| Crystal | Space group | System | Method | Remark | Result |
|---|---|---|---|---|---|
| FeMnO$_3$ | P2$_1$/m | - | DFT-r2SCAN | - | DOS near E$_F$ (about ±0.2 eV) 0.207 states/eV per atom; spin polarization near E$_F$ -59.96 %; largest on-site spin moment 3.740 μ_B |
| Sc$_6$Zr$_3$SO$_2$ | C2/m | - | DFT-PBEsol | - | calculated E$_g$ 0.00 eV |
| Li$_2$AgSb | Amm2 | with the lattice vectors of In$_2$AgSb | DFT (LDA) | - | calculated E$_g$ 0.00 eV |
| Ba2Mg4CoPt | Pm | - | MACE-MPA-0 (machine-learned potential) | - | G$_{VRH}$ 22.17 GPa; VRH Young's modulus 54.87 GPa; maximum zone-centre phonon frequency ω$_{max}$ of the modelled cell 272.3 cm-1; relative energy vs. the Amm2 ordering with 67% heteroatomic pairs 2.156 meV atom⁻¹; polycrystalline Poisson's ratio ν (Hill average) 0.237; longitudinal wave velocity of the polycrystalline aggregate 3.649 km s⁻¹ |
| Pd4Ag5 | Immm | - | MACE-MPA-0 (machine-learned potential) | - | bulk modulus 110 GPa |
| Zn$_4$BiSe$_2$Cl | I4/mmm | - | MACE-MPA-0 (machine-learned potential) | - | heat of formation -0.30 eV/atom |
| UFe2Ge2 | I4/mmm, #139 | - | DFT-PBEsol | - | spin polarization near E$_F$ 47.29 %; largest on-site spin moment 1.367 μ_B |
| Gd6As2P3Te | C2/m | - | MACE-MPA-0 (machine-learned potential) | without LO-TO splitting | highest Γ-point phonon frequency 263 cm-1 |
| K2CdSiSe4 | I-42m | - | WC | - | cell volume per atom 31.5 Å3/atom |
| Ba$_2$RuPbS$_6$ | P4/mmm | at 3 GPa | mBEEF | - | magnetization M 0.31 Bohr magnetons per atom |
| Cs$_2$KAg$_3$O$_6$ | C2/m | - | DFT-r2SCAN | - | ⟨d⟩ from the Cs site to its 10 NNs 3.087 Å |
| Hf$_3$NbCu$_4$ | P4/mmm | - | MACE-MPA-0 (machine-learned potential) | - | cell volume per atom 16.4 Å3/atom |
| MgCdS$_2$ | P3m1 | ε$_{biax}$ = -1% in the (10$\bar{1}$0) plane | DFT (LDA) | - | m$_e$* 0.19 m_0 |
| TiCoPtAl | F$\bar{4}$3m | [001] axis strained uniaxially by -1.2% | r2SCAN+rVV10 | - | cell volume per atom 13.8 Å3/atom |
| Hf$_2$SiGeO$_8$ | I$\bar{4}$m2 | - | DSH | - | calculated E$_g$ 8.18 eV |
| RuPt$_3$ | Pm$\bar{3}$m | - | LDA (VWN) | - | DOS near E$_F$ (about ±0.2 eV) 1.527 states/eV per atom; avg. Fermi velocity v$_F$ 3.333 10⁵ m/s |
| Ti9Cd3CN2 | P-3m1 | - | DFT-HSE06 | - | calculated E$_g$ 0.00 eV |
| BaIn$_2$O$_4$ | P2$_1$/m | ε$_{biax}$ = +1.6% in the (100) plane | DFT-r2SCAN | - | unit cell dimension a 6.351 Å; b 4.428 Å; cell parameter along the c axis 8.225 Å; density ρ 6.337 g/cc; mean NN distance 2.238 Å; smallest first-neighbour distance of indium 2.155 Å |
| Ba3Au4In2 | C2/m | -1.6% uniaxial strain along [010] | PET-OMAD-S (machine-learned potential) | - | cell volume per atom 28.1 Å3/atom |
| TiPt2S2Se4 | P3m1 | - | rVV10 | - | cell volume per atom 21.3 Å3/atom |
| HfMnCoPt | Pmmm | +0.5% biaxial strain in the (001) plane | DFT-PBEsol | - | first-shell Mn bond distance (max.) 2.797 Å; relative change in the (001) interplanar spacing -0.547 % |
| Co$_2$ZrSi$_2$ | I4/mmm | [100] axis strained uniaxially by -3% | TPSS | - | DOS near E$_F$ (about ±0.2 eV) 0.459 states/eV per atom |
| Cd$_4$AsSe$_2$I | Ama2 | - | revTPSS | doubtful: it includes the strain energy of another functional's geometry | energy relative to the ordered I$\bar{4}$2m structure 5.428 meV atom⁻¹ |
| Fe$_2$Co$_7$Pt$_3$ | Cm | (001) plane strained biaxially by -3%, remaining dimensions unchanged | DFT-HSE06 | doubtful: the cells may be in different spin or electronic states, so their differences needn't come from the stated change | magnetization M 1.73 Bohr magnetons per atom |
| RhIn$_2$ | Fm$\bar{3}$m | - | DFT-r2SCAN | - | cell volume per atom 21.1 Å3/atom |
| Ba$_2$SrInO | P4/mmm | - | MACE-MPA-0 (machine-learned potential) | - | bulk modulus 34 GPa |
| Ag$_4$Mg$_5$In | P4/mmm | - | DFT-PBEsol | - | density ρ 5.938 g/cc; mean NN distance 2.868 Å; unit cell dimension a 3.257 Å; cell parameter along the c axis 17.61 Å; ⟨d⟩ from the In site to its 14 NNs 3.287 Å |
| Hf$_5$Al$_2$N$_3$ | R$\bar{3}$m | [11$\bar{2}$0] axis strained uniaxially by +0.5% | DFT-PBEsol | - | cell volume per atom 14.6 Å3/atom |
| Ti$_4$Si$_3$Ge | P2/m | [100] axis strained uniaxially by +1.5% | DFT-r2SCAN | - | unit cell dimension a 4.385 Å; b 3.633 Å; cell parameter along the c axis 7.544 Å; density ρ 4.825 g/cc; mean NN distance 2.605 Å; smallest first-neighbour distance of germanium 2.655 Å |
| AgSn$_2$Te$_3$ | Immm | - | PET-OMat-S (machine-learned potential) | - | heat of formation -0.21 eV/atom |
| NpNi$_2$Ge$_2$ | P4/mmm | - | DFT-PBEsol | - | DOS near E$_F$ (about ±0.4 eV) 1.791 states/eV per atom; largest on-site spin moment 3.551 μ_B |
| MnSO4 | Cmcm | -1.2% biaxial strain in the (001) plane | HSEsol | - | calculated E$_g$ 4.80 eV |